We ran r2SCAN+rVV10 on LaAgGeTe3 [P21/m] and found that its elastic constant C11 is 52.5 GPa, its elastic constant C12 is 31.5 GPa, its elastic constant C13 is 23.9 GPa, its elastic constant C22 is 89.8 GPa, its elastic constant C23 is 23.4 GPa and its elastic constant C33 is 81.9 GPa.

We ran r²SCAN on orthorhombic Ca₃SrSi₄ [No. 25] and found that its elastic constant C44 is 34.8 GPa, its elastic constant C55 is 35.5 GPa and its elastic constant C66 is 52.6 GPa.

When triclinic InAu₂AsSe₄ [No. 1] is calculated with r2SCAN+rVV10, the elastic constant C44 is 17.0 GPa, the elastic constant C55 is 15.2 GPa, the elastic constant C66 is 20.1 GPa, the elastic constant C14 is -3.2 GPa, the elastic constant C15 is -3.8 GPa and the elastic constant C16 is -4.3 GPa.

When monoclinic Sn₂PdSc₂ [No. 12] is calculated with r²SCAN, the elastic constant C44 is 34.9 GPa, the elastic constant C55 is 43.0 GPa, the elastic constant C66 is 33.4 GPa, the elastic constant C15 is 1.4 GPa, the elastic constant C25 is 10.2 GPa and the elastic constant C35 is 5.2 GPa.

We ran r²SCAN on orthorhombic TiHfN [No. 31] and found that its elastic constant C44 is 129 GPa, its elastic constant C55 is 146 GPa and its elastic constant C66 is 147 GPa.

When monoclinic InYGeS₄ [No. 4] is calculated with r2SCAN+rVV10, the elastic constant C46 is 1.1 GPa.

We ran r²SCAN on tetragonal Y₂GeMoO₈ [No. 82] and found that its elastic constant C11 is 262 GPa, its elastic constant C12 is 139 GPa, its elastic constant C13 is 93.0 GPa, its elastic constant C33 is 233 GPa, its elastic constant C44 is 31.6 GPa and its elastic constant C66 is 39.2 GPa.

We ran r²SCAN on monoclinic TiGd₄O₄Se₄ [No. 12] and found that its elastic constant C46 is 0.5 GPa.

When ScHf5P6 [C2/m] is calculated with r²SCAN, the elastic constant C46 is 45.3 GPa.

We ran r²SCAN on monoclinic In₃Co₂Y₂ [No. 12] and found that its elastic constant C11 is 110 GPa, its elastic constant C12 is 48.1 GPa, its elastic constant C13 is 49.9 GPa, its elastic constant C22 is 116 GPa, its elastic constant C23 is 64.2 GPa and its elastic constant C33 is 123 GPa.

We ran r²SCAN on orthorhombic NH₄CaCl₃ [No. 26] and found that its elastic constant C44 is 18.5 GPa, its elastic constant C55 is 11.5 GPa and its elastic constant C66 is 11.2 GPa.

When αII-VO₅P is calculated with r2SCAN+rVV10, the elastic constant C16 is 17.2 GPa.

We ran r2SCAN+U on monoclinic Nb₂NiO₆ [No. 12] and found that its elastic constant C46 is 29.2 GPa.

We ran r²SCAN on Mg6In5Sb [P2/m] and found that its elastic constant C44 is 13.3 GPa, its elastic constant C55 is 18.5 GPa, its elastic constant C66 is 13.5 GPa, its elastic constant C15 is 3.2 GPa, its elastic constant C25 is 1.8 GPa and its elastic constant C35 is 0.7 GPa.

We ran r²SCAN on BaVSbO6 [P-31c] and found that its elastic constant C11 is 211 GPa, its elastic constant C12 is 115 GPa, its elastic constant C13 is 52.1 GPa, its elastic constant C33 is 106 GPa, its elastic constant C44 is 33.3 GPa and its elastic constant C15 is 19.4 GPa.

When orthorhombic CaSr₂Ba [No. 25] is calculated with r²SCAN, the elastic constant C44 is 11.7 GPa, the elastic constant C55 is 3.0 GPa and the elastic constant C66 is 13.4 GPa.